Simulation summary

Within transition-state theory on ωB97M-V//r2SCAN+rVV10, the reaction O-H* + HfCp2Me2 → O-Hf(C5H5)Me2* + CpH (HfCp2Me2 = bis(cyclopentadienyl)dimethylhafnium) on methylated a-SiO₂ (SiOCH model) with 2.8 Si-CH₃ and 1.4 OH per nm² (surface cell area 1.45 nm², p = 10 Pa) (remark: r2SCAN+rVV10 missed its lab check on sticking probabilities; one patch of a glass that a learned potential made; the slab may have a lower form; with estimated vibrations) is found to have a common logarithm of the net per-site reaction rate in s⁻¹ at 150 °C, competition from other reactions ignored of -9.3, a common logarithm of the net per-site reaction rate in s⁻¹ at 250 °C, competition from other reactions ignored of -8.1, a common logarithm of the net per-site reaction rate in s⁻¹ at 350 °C, competition from other reactions ignored of -7.2 and a common logarithm of the net per-site reaction rate in s⁻¹ at 450 °C, competition from other reactions ignored of -6.6. Within transition-state theory on ωB97M-V//r2SCAN+rVV10, the reaction Mo(MeCp)(CO)2(NO) → Mo(MeCp)(CO)(NO)* + CO (Mo(MeCp)(CO)2(NO) = dicarbonyl(methylcyclopentadienyl)(nitrosyl)molybdenum) on a-Al₂O₃ with an OH site density of 7.2 sites/nm² (surface cell area 1.11 nm², p = 10 Pa) (remark: r2SCAN+rVV10 missed its lab check on sticking probabilities; one patch of a glass that a learned potential made; the slab has a lower form) is found to have a common logarithm of the net per-site reaction rate in s⁻¹ at 150 °C, competition from other reactions ignored of -1.3, a common logarithm of the net per-site reaction rate in s⁻¹ at 250 °C, competition from other reactions ignored of -1.5, a common logarithm of the net per-site reaction rate in s⁻¹ at 350 °C, competition from other reactions ignored of -1.7 and a common logarithm of the net per-site reaction rate in s⁻¹ at 450 °C, competition from other reactions ignored of -1.8. The reaction O-[C4H12NSi]* + Hf(MeCp)2Me(OMe) → O-Hf(MeCp)2(OMe)* + [C4H12NSi]Me (Hf(MeCp)2Me(OMe) = methoxo(methyl)bis(methylcyclopentadienyl)hafnium) at a full inhibitor layer of bis(dimethylamino)dimethylsilane (bound by SiMe2(NMe2)2 + H* → SiC4H12N* + C2H7N; 1.7 per nm²), less one molecule per cell, on a-HfO₂ with an OH site density of 6.7 sites/nm² (surface cell area 1.19 nm², p = 10 Pa) was studied in transition-state theory on ωB97M-V//r2SCAN+rVV10 (remark: not checked against measurements; an unconfirmed saddle; one patch of a glass that a learned potential made; other bonds change too; with estimated vibrations), where its common logarithm of the net per-site reaction rate in s⁻¹ at 150 °C, competition from other reactions ignored equals -25.5, its common logarithm of the net per-site reaction rate in s⁻¹ at 250 °C, competition from other reactions ignored equals -19.6 and its common logarithm of the net per-site reaction rate in s⁻¹ at 350 °C, competition from other reactions ignored equals -17.2. The reaction HfI4 → HfI3* + I* at a full inhibitor layer of aniline (bound by aniline → C6H6N* + ½ H2; 1.9 per nm²), less one molecule per cell, on pristine Ru(0001) (surface cell area 1.57 nm², p = 10 Pa) was studied in transition-state theory on optB88-vdW//r2SCAN+rVV10 (remark: not checked against measurements; other bonds change too; the product can fall back, so it assumes a further step that takes 1 s; with estimated vibrations), where its common logarithm of the net per-site reaction rate in s⁻¹ at 150 °C, competition from other reactions ignored equals 0.4, its common logarithm of the net per-site reaction rate in s⁻¹ at 250 °C, competition from other reactions ignored equals 0.5 and its common logarithm of the net per-site reaction rate in s⁻¹ at 350 °C, competition from other reactions ignored equals 0.5. The reaction N-H* + Ru(cymene)(chd) → N-Ru(cymene)(chd·H)* (Ru(cymene)(chd) = (1,3-cyclohexadiene)(p-cymene)ruthenium) at a full inhibitor layer of acetylacetone (enol) (bound by Hacac + NH2* → C5H7O2* + NH3; 3.4 per nm²) on amorphous Si3N4 with 4.3 NH2 and 4.3 NH per nm² (1.16 nm² cell, gas at 10 Pa) was studied in transition-state theory on rev-vdW-DF2//r2SCAN+rVV10 (remark: not checked against measurements; from a constrained structure, not a true saddle; its edge-sharing tetrahedra may be unusually reactive; one patch of a glass that a learned potential made; the final products' energy is unknown; the slab has a lower form; with estimated vibrations), where its common logarithm of the net per-site reaction rate in s⁻¹ at 150 °C, competition from other reactions ignored equals -64.8, its common logarithm of the net per-site reaction rate in s⁻¹ at 250 °C, competition from other reactions ignored equals -52.6 and its common logarithm of the net per-site reaction rate in s⁻¹ at 350 °C, competition from other reactions ignored equals -44.3. The reaction [C2H5O]* + Ru(tmm)(CO)3 → [C2H5O]Ru(tmm)(CO)2* + CO (Ru(tmm)(CO)3 = tricarbonyl(trimethylenemethane)ruthenium) at a full inhibitor layer of ethanol (bound by EtOH → C2H5O* + ½ H2; 6.7 per nm²), less one molecule per cell, on bare TiN(100) slab (surface cell area 1.78 nm², p = 10 Pa) was studied in transition-state theory on optB88-vdW//r2SCAN+rVV10 (remark: not checked against measurements; from a constrained structure, not a true saddle; the final products' energy is unknown; with estimated vibrations), where its common logarithm of the net per-site reaction rate in s⁻¹ at 150 °C, competition from other reactions ignored equals -39.9, its common logarithm of the net per-site reaction rate in s⁻¹ at 250 °C, competition from other reactions ignored equals -32.7 and its common logarithm of the net per-site reaction rate in s⁻¹ at 350 °C, competition from other reactions ignored equals -27.8. Within transition-state theory on optB88-vdW//r2SCAN+rVV10, the reaction Hf(NMe2)4 → Hf(NMe2)3* + NMe2* (Hf(NMe2)4 = tetrakis(dimethylamido)hafnium) at a full inhibitor layer of methoxytrimethylsilane (bound by SiMe3(OMe) → SiC4H11O* + ½ H2; 2.7 per nm²) on pristine W(110) (surface cell area 1.48 nm², p = 10 Pa) (remark: not checked against measurements; the inhibitors move aside, over an unknown barrier; the product can fall back, so it assumes a further step that takes 1 s; with estimated vibrations) is found to have a common logarithm of the net per-site reaction rate in s⁻¹ at 150 °C, competition from other reactions ignored of -25.7, a common logarithm of the net per-site reaction rate in s⁻¹ at 250 °C, competition from other reactions ignored of -22.2 and a common logarithm of the net per-site reaction rate in s⁻¹ at 350 °C, competition from other reactions ignored of -21.0.